| Formula | Space group | Theory | Remark | Formation energy [eV/atom] |
|---|---|---|---|---|
| Mo2Sn3Sb | Fmm2 | AM05 | doubtful: it includes the strain energy of another functional's geometry | -0.05 |
| tetragonal TaNbPt₄Al₆ | I4/mmm | DFT-LDA | - | -0.75 |